Calculated properties

We ran LAK with a full core hole on r2SCAN geometries on an O atom (neighbours Zn at 1.89 Å (which has 4 O), Zn at 1.94 Å (4 O), Zn at 2.12 Å (5 O), In at 2.14 Å (5 O)) in a-InGaZnO<sub>4</sub> model prepared by cooling at 270 K/ps (melt-quench model no. 4, without defects, 1 eV smearing, energy calibration from the experimental ZnO peak position) (remark: not checked against measurements; a learned potential made the glass) and found that its peak cross-section of the O K-edge absorption (1st of 2 peaks) is 0.71 Mb and its peak cross-section of the O K-edge absorption (2nd of 2 peaks) is 0.91 Mb.